formula  space group  functional  G [GPa]  modulus of elasticity [GPa]  Poisson's ratio ν  calculated density [g/cm3]  bulk modulus (K) [GPa]  A^U
Pd5Zn4Al  P4/mmm  r²SCAN  51.2  139  0.36  9.74  161  2.3
Ba2V5O9  P4/mmm  r²SCAN+U  109  269  0.23  5.88  163  0.08
Ti4GaAsN2  P-6m2  r²SCAN  112  276  0.23  5.85  173  0.16
Hf6FeIn2  P-62m  r²SCAN  54.2  140  0.29  12  113  0.43